First-principles data

Crystal & Symmetry & System & Theory & Remark & Result \\
\hline
low-density amorphous InGaZnO$_4$ (5.53 g/cm³) & - & In atom (bonded to 5 O; 3.26 Å from the defect) at an O vacancy holding one H (charge +1; as H on metal; the missing O was bonded to 2 In and 1 Ga; nearest metals In at 2.0 Å, In at 2.2 Å, Ga at 2.9 Å, Ga at 3.1 Å and Zn at 3.2 Å) & LAK on r²SCAN geometries & such values missed their lab check, which had only other elements; a learned potential made the glass & quadrupole coupling C_Q of ¹¹⁵In -71 MHz \\
methylated amorphous SiO2 (a model of SiOCH), with 2.8 Si-CH3 and 1.4 OH per nm² & - & ethanol adsorbed, 1.45 nm² cell & transition-state theory on rev-vdW-DF2//r²SCAN+rVV10 & not checked against measurements; one patch of a glass that a learned potential made; the slab may have a lower form & Arrhenius activation energy of molecular desorption (250 °C) 0.61 eV; log10 of the rate constant of molecular desorption in s⁻¹ (150 °C) 9.2; log10 of the rate constant of molecular desorption in s⁻¹ (250 °C) 10.6; log10 of the rate constant of molecular desorption in s⁻¹ (350 °C) 11.5; log10 of the rate constant of molecular desorption in s⁻¹ (450 °C) 12.2 \\
free-standing HfO$_2$ slab (parent phase: polar orthorhombic Pca21, orientation: (101), cation layers: 8) & - & P along c, 2 F⁻ adsorbed on the P+ surface and 2 F substituting for O on the P− surface per 36 Å² & r²SCAN+rVV10 & not checked against measurements & energy of the crystal that it was cut from relative to the bulk monoclinic (P21/c) phase 44.8 meV per cation \\
cluster of 2 iridium atoms on the (100) face of silicon (2×1 reconstruction), with one NH$_2$ and one H coadsorbed on every dimer and all NH$_2$ lined up on one side of the row & - & lowest-energy isomer located, incl. any surface reaction & r²SCAN+rVV10 & an atom lies within the surface; it reacts with the surface, and a lower structure may well be missing & shortest Ir-Ir distance within the cluster 2.71 Å; shortest distance to a surface Si atom 2.21 Å; net Hirshfeld spin moment on the cluster 0.0 μB; adhesion energy against the free cluster frozen in this shape (positive if bound) 9.85 eV \\
Ni2Al3 & P-3m1 & Mg on Al's site, the 2d Al site & RPBE + defect scattering theory & not checked against measurements & residual resistivity in the dilute limit (averaged over directions) 2.36 μΩ cm per at.% \\
cyclo[CCH$_2$CH$_2$CHCHCH$_2$CH$_2$CH]_ads → cyclo[CCCH$_2$CH$_2$CHCHCH$_2$CH$_2$]_ads + H_ads at the ruthenium (0001) surface & - & - & harmonic transition-state theory on RPBE//rev-vdW-DF2 & - & log10 of the forward rate constant in s⁻¹ (200 °C) 13.0; log10 of the forward rate constant in s⁻¹ (300 °C) 13.1; log10 of the forward rate constant in s⁻¹ (400 °C) 13.1; log10 of the backward rate constant in s⁻¹ (300 °C, per site at unit coverages) 7.4 \\
gas-phase ion-pair formation e⁻ + Sn(iPr)(NMe2)2 → Sn(NMe2)2⁻ + iPr⁺ + e⁻ & - & - & B2GP-PLYP-D3(BJ)//ωB97X-D3(BJ) & not checked against measurements & thermochemical threshold energy at 0 K 7.52 eV \\
breakdown of W(C$_2$H$_5$)F$_4$ already adsorbed on tungsten (110) into WF$_4$* and C$_2$H$_5$* & - & - & harmonic transition-state theory on rev-vdW-DF2 & this method missed its lab check on barriers & log10 of the forward rate constant in s⁻¹ (200 °C) 10.0; log10 of the forward rate constant in s⁻¹ (300 °C) 10.4; log10 of the forward rate constant in s⁻¹ (400 °C) 10.7; log10 of the backward rate constant in s⁻¹ (300 °C, per site at unit coverages) 3.7 \\
bare Cu(111) slab & - & reaction CoCp2 → C10H9Co* + H* (by C-H scission; CoCp2 = bis(cyclopentadienyl)cobalt) at a full inhibitor layer of butanethiol (bound by BuSH → C4H9S* + ½ H2; 6.1 per nm²), less one molecule per cell,, supercell area of 1.48 nm² & r²SCAN+rVV10 & not checked against measurements & transition-state energy (relative to the separated reactants) 1.57 eV; activation barrier (from the adsorbed state) 2.19 eV; shift of the transition-state energy by the inhibitor (inhibited less uninhibited surface, each at its best site) 1.70 eV; reaction energy (from the separated reactants to the adsorbed products) 0.91 eV \\
C2H4 adsorbed on bare TiN(100) & - & coverage 0.86 per nm², intact & r²SCAN+rVV10 & - & net Bader charge on the adsorbate -0.08 e; work function change on adsorption -0.11 eV \\